{"formula": "tetragonal Sc₂Ni₂Sn(100)", "sg": "#127", "case": "film 7.0 angstroms in thickness", "xc": "r2SCAN", "density of states within about 0.2 eV of the Fermi level [states/eV per atom]": 0.635}
{"formula": "tetragonal PdIn₂", "sg": "#139", "xc": "r2SCAN", "density of states within about 0.2 eV of the Fermi level [states/eV per atom]": 0.232, "mean Fermi velocity [10⁵ m/s]": 11.87}
{"formula": "monoclinic ordered TiSi₀.₅Ge₀.₅", "sg": "#12", "xc": "PBEsol", "density of states within about 0.2 eV of the Fermi level [states/eV per atom]": 0.566}
{"formula": "rhombohedral Li₃Al₂(0001)", "sg": "#166", "case": "film 18.8 angstroms in thickness", "xc": "LDA", "density of states within about 0.2 eV of the Fermi level [states/eV per atom]": 0.389}
{"formula": "ScS", "case": "film with its surfaces parallel to the (001) planes, thickness ≈ 8 Å, Sn substituted for the outermost Sc", "xc": "WC", "density of states within about 0.2 eV of the Fermi level [states/eV per atom]": 0.435}
{"formula": "TaNb3V2C6", "sg": "C2/m", "case": "(100) surface, 9.2 Å film", "xc": "PBEsol", "density of states within about 0.2 eV of the Fermi level [states/eV per atom]": 0.460}
{"formula": "Fe2CoNi", "sg": "P4/mmm", "case": "(110) surface, 6.8 Å film", "xc": "LDA", "density of states within about 0.2 eV of the Fermi level [states/eV per atom]": 1.519, "spin polarisation near the Fermi level [%]": -8.03, "largest spin moment on one atom [μB]": 2.576}
{"formula": "MoPt2-type VPt₂(010)", "sg": "#71", "case": "film 3.8 angstroms in thickness", "xc": "PBE", "density of states within about 0.2 eV of the Fermi level [states/eV per atom]": 1.946}
{"formula": "4H-Au(0001)", "case": "film 4.8 angstroms in thickness", "xc": "SCAN", "remark": "doubtful", "density of states within about 0.2 eV of the Fermi level [states/eV per atom]": 0.296}
{"formula": "rhombohedral CdSnPAs", "sg": "#160", "xc": "PBE", "density of states within about 0.2 eV of the Fermi level [states/eV per atom]": 0.229, "mean Fermi velocity [10⁵ m/s]": 3.710}
{"formula": "Pb4SiGe", "sg": "P4/mmm", "case": "(101) surface, 4.1 Å film", "xc": "PBE", "remark": "doubtful", "density of states within about 0.2 eV of the Fermi level [states/eV per atom]": 0.412}
{"formula": "TiGeSi", "sg": "F222", "xc": "PBE", "density of states within about 0.2 eV of the Fermi level [states/eV per atom]": 0.365}